{"formula": "Ba2Cu2US5", "sg": "C2/m, no. 12", "xc": "r2SCAN shifted to the HSE06 gap", "calculated onset energy in excess of the band gap Eg [eV]": 0.19, "lowest photon energy with direct absorption coefficient α_dir ≥ 10 μm⁻¹ [eV]": 2.55, "direct absorption coefficient at 589 nm [per μm]": 2.4, "limiting efficiency of a 0.5-micrometre-thick solar cell based on the direct absorption spectrum [%]": 21.8}
{"formula": "TaNbVO6", "sg": "P-31c, no. 163", "xc": "r2SCAN+U shifted to the HSE06 gap", "calculated onset energy in excess of the band gap Eg [eV]": 0.06, "lowest photon energy with direct absorption coefficient α_dir ≥ 10 μm⁻¹ [eV]": 1.69, "direct absorption coefficient at 589 nm [per μm]": 28, "limiting efficiency of a 0.5-micrometre-thick solar cell based on the direct absorption spectrum [%]": 29.6}
{"formula": "BaGeSe2", "sg": "C2/c, no. 15", "xc": "r2SCAN+rVV10 shifted to the HSE06 gap", "calculated onset energy in excess of the band gap Eg [eV]": 0.10, "lowest photon energy with direct absorption coefficient α_dir ≥ 10 μm⁻¹ [eV]": 2.84, "direct absorption coefficient at 589 nm [per μm]": 0.00, "limiting efficiency of a 0.5-micrometre-thick solar cell based on the direct absorption spectrum [%]": 16.1}
{"formula": "Sr4IrO6", "sg": "R-3c", "xc": "r2SCAN shifted to the HSE06 gap", "calculated onset energy in excess of the band gap Eg [eV]": 0.03, "lowest photon energy with direct absorption coefficient α_dir ≥ 10 μm⁻¹ [eV]": 1.49, "direct absorption coefficient at 589 nm [per μm]": 2.3, "limiting efficiency of a 0.5-micrometre-thick solar cell based on the direct absorption spectrum [%]": 21.3}
{"formula": "Cs3Ca2USe6", "sg": "C2/m, no. 12", "xc": "r2SCAN+rVV10 shifted to the HSE06 gap", "calculated onset energy in excess of the band gap Eg [eV]": 0.38, "lowest photon energy with direct absorption coefficient α_dir ≥ 10 μm⁻¹ [eV]": 2.90, "direct absorption coefficient at 589 nm [per μm]": 0.00, "limiting efficiency of a 0.5-micrometre-thick solar cell based on the direct absorption spectrum [%]": 7.0}
{"formula": "BaSmCuTeSe2", "sg": "Cmcm, no. 63", "xc": "r2SCAN+rVV10 shifted to the HSE06 gap", "remark": "4f levels left out", "calculated onset energy in excess of the band gap Eg [eV]": 0.81, "lowest photon energy with direct absorption coefficient α_dir ≥ 10 μm⁻¹ [eV]": 3.25, "direct absorption coefficient at 589 nm [per μm]": 0.46, "limiting efficiency of a 0.5-micrometre-thick solar cell based on the direct absorption spectrum [%]": 13.1}
{"formula": "In(O2)F4", "sg": "C2/m", "xc": "r2SCAN+rVV10 shifted to the HSE06 gap", "calculated onset energy in excess of the band gap Eg [eV]": 0.17, "lowest photon energy with direct absorption coefficient α_dir ≥ 10 μm⁻¹ [eV]": 2.56, "direct absorption coefficient at 589 nm [per μm]": 0.00, "limiting efficiency of a 0.5-micrometre-thick solar cell based on the direct absorption spectrum [%]": 11.5}
{"formula": "Na3Y2TiTe6", "sg": "C2/m", "xc": "r2SCAN+rVV10 shifted to the HSE06 gap", "calculated onset energy in excess of the band gap Eg [eV]": 0.48, "lowest photon energy with direct absorption coefficient α_dir ≥ 10 μm⁻¹ [eV]": 2.78, "direct absorption coefficient at 589 nm [per μm]": 1.1, "limiting efficiency of a 0.5-micrometre-thick solar cell based on the direct absorption spectrum [%]": 15.0}